α-cristobalite SiO$_{2}$(101) with 4.9 Q³ silanols/nm², O atom (in C5H5MgO3; bonded to 2 O) of the adsorbed product of the step O-Mg(C5H5)* + O3 → O-Mg(C5H5O3)* (earlier: MgCp2 binds at O-H and loses Cp as CpH), adsorbed at an areal density of 0.61/nm²; PBEsol ΔSCF on r2SCAN+rVV10 geometries (remark: its lab check passed, but had no case like this; the product may have lower forms; less sure, as electrons probably drifted into a level that the hole pulls down); O 1s binding energy (referenced to the vacuum level of the adsorbate-free surface, calibrated to one measured line) 539.39 eV; ΔBE(O 1s) vs. the substrate peak 1.45 eV
bare α-Al2O3(1-102), O atom (in C2H3O2; bonded to C, and to Al of the surface; accepting an H bond from O; one of 2 alike) of reacted acetic acid (split into C2H3O2 (on Al) and H (on O)), coverage 0.82 per nm²; HSE06 ΔSCF on r2SCAN+rVV10 geometries (remark: other products may be lower); O 1s binding energy (referenced to the vacuum level of the adsorbate-free surface, calibrated to one measured line) 537.70 eV; ΔBE(O 1s) vs. the substrate peak 1.80 eV
hydroxylated rutile SnO2(110), with 4.7 terminal OH and 4.7 bridging OH per nm², surface O atom (bonded to H and Sn, and to In of the adsorbate; donating an H bond to O; 0.1 Å above the adsorbate-free surface's top heavy atom) beside the adsorbed product of the step O-InMe2* + H2O → O-InMe(OH)* + CH4 (earlier: InMe3 binds at O-H and loses Me as CH4), coverage 0.78 per nm²; r2SCAN ΔSCF on r2SCAN+rVV10 geometries (remark: its lab check passed, but had no case like this; the product may have lower forms); O 1s binding energy (referenced to the vacuum level of the adsorbate-free surface, calibrated to one measured line) 537.41 eV; ΔBE(O 1s) vs. the substrate peak 1.40 eV; O 1s CLS in the initial-state approximation, relative to the substrate peak 0.47 eV; O 1s final-state shift vs. the substrate line 0.93 eV
(0001) face of wurtzite-structure ZnO after hydroxylation, carrying 5.6 OH bridges per nm², surface O atom (bonded to 2 H and Zn; donating an H bond to O; 0.6 Å above the adsorbate-free surface's top heavy atom) beside intact adsorbed CO, adsorbed at an areal density of 0.92/nm²; PBEsol ΔSCF on r2SCAN+rVV10 geometries (remark: the slab has an unscreened polarization field; the slab's own field lowers the top's lines by roughly 0.2 eV against the substrate's; a bond of the surface opens); O 1s binding energy (referenced to the vacuum level of the adsorbate-free surface, calibrated to one measured line) 536.65 eV; ΔBE(O 1s) vs. the substrate peak 3.12 eV
hydroxylated monoclinic HfO$_{2}$(001) surface (7.6 bridging OH/nm²), surface O atom (bonded to 2 Hf, and to Mo of the adsorbate; 0.1 Å below the adsorbate-free surface's top heavy atom) beside intact adsorbed MoF6, adsorbed at an areal density of 0.95/nm²; PBEsol ΔSCF on r2SCAN+rVV10 geometries (remark: its lab check passed, but had no case like this; at best metastable, as a reacted form is lower); O 1s binding energy (referenced to the vacuum level of the adsorbate-free surface, calibrated to one measured line) 536.35 eV; ΔBE(O 1s) vs. the substrate peak 0.94 eV
hydroxylated (111) surface of MgO with a bridging OH coverage of 13.1 nm⁻², surface O atom (bonded to H and 3 Mg, and to Ti of the adsorbate; 0.2 Å above the adsorbate-free surface's top heavy atom; one of 2 alike) beside the adsorbed product of the step O-H* + TiCl4 → O-TiCl3* + HCl, adsorbed at an areal density of 1.09/nm²; PBEsol ΔSCF on r2SCAN+rVV10 geometries (remark: its lab check passed, but had no case like this; the product may have lower forms); O 1s binding energy (referenced to the vacuum level of the adsorbate-free surface, calibrated to one measured line) 534.40 eV; ΔBE(O 1s) vs. the substrate peak 2.03 eV
amorphous InGaZnO$_{4}$ surface at a coverage of 6.9 OH per nm², surface O atom (bonded to Ga and In, and to Zr of the adsorbate; 0.4 Å below the adsorbate-free surface's top heavy atom) beside reacted Zr(NEtMe)4 (turned into C12H33N4Zr (with H from the slab, on Ga and O)), adsorbed at an areal density of 0.43/nm²; r2SCAN ΔSCF on r2SCAN+rVV10 geometries (remark: its lab check passed, but had no case like this; one small patch, and a learned potential made the glass; the surface is metastable, as it has a lower form; other products may be lower); O 1s binding energy (referenced to the vacuum level of the adsorbate-free surface, calibrated to one measured line) 534.34 eV; ΔBE(O 1s) vs. the substrate peak -0.20 eV; O 1s CLS in the initial-state approximation, relative to the substrate peak -0.38 eV; O 1s final-state shift vs. the substrate line 0.18 eV
hydroxylated monoclinic ZrO$_{2}$(-111) surface (4.5 bridging OH/nm²), surface O atom (bonded to Zr, and to Ta of the adsorbate; 0.3 Å above the adsorbate-free surface's top heavy atom) beside the adsorbed product of the step O-H* + TaCl5 → O-TaCl4* + HCl, adsorbed at an areal density of 0.75/nm²; HSE06 ΔSCF on r2SCAN+rVV10 geometries (remark: its lab check passed, but had no case like this; the product may have lower forms); O 1s binding energy (referenced to the vacuum level of the adsorbate-free surface, calibrated to one measured line) 535.20 eV; ΔBE(O 1s) vs. the substrate peak 0.57 eV
In$_{2}$O$_{3}$(111) (bixbyite, clean surface), surface O atom (bonded to H and 3 In; 0.1 Å above the adsorbate-free surface's top heavy atom) beside reacted H2S (split into SH (on In) and H (on O)), adsorbed at an areal density of 0.56/nm²; PBEsol ΔSCF on r2SCAN+rVV10 geometries (remark: its lab check passed, but had no case like this; other products may be lower); O 1s binding energy (referenced to the vacuum level of the adsorbate-free surface, calibrated to one measured line) 537.04 eV; ΔBE(O 1s) vs. the substrate peak 1.94 eV
unfunctionalized (0001) face of hexagonal La$_{2}$O$_{3}$, O atom (in CHO2; bonded to C, and to La of the surface; accepting an H bond from O) of reacted HCOOH (split into CHO2 (on La) and H (on O)), adsorbed at an areal density of 0.83/nm²; HSE06 ΔSCF on r2SCAN+rVV10 geometries (remark: its lab check passed, but had no case like this; other products may be lower; a little less sure, as it converged slowly); O 1s binding energy (referenced to the vacuum level of the adsorbate-free surface, calibrated to one measured line) 536.39 eV